Calculated properties

Compound  Case  Functional  Remark  Result
freestanding (111)-oriented monoclinic ZrO₂ (P21/c) thin film with a thickness of 5 cation layers  clean surface, 1×2 supercell  one-shot HSE06 on r2SCAN+rVV10 orbitals and geometries  this method missed its lab check; the k-mesh can miss a band edge  ionisation energy I from bulk Ev (mean of top and bottom faces) 7.93 eV
vacuum-separated HfO₂ (101) slab containing 8 cation planes and constructed from the non-centrosymmetric orthorhombic structure (space group Pca2_1)  top and bottom surfaces each with 1 adsorbed NH₃ per 36 Å² cell, polar direction c  r2SCAN+rVV10  not checked against measurements; it may have no barrier to the lower form; sensitive to the arrangement of H; only metastable; the k-mesh can miss a band edge  ionization energy at the positive polar face 3.65 eV; ionization potential (IP) of the negative polar face 5.90 eV; electron affinity (positive polarization face) 1.25 eV; EA of the negatively polarized surface 3.49 eV; calculated bandgap (counting any surface states) 2.4 eV